Computed values

formula, symmetry, method, magnetic moment per atom [μB/atom]
hexagonal Zr6MnTe2, P-62m, hybrid DFT (HSE06), 0.26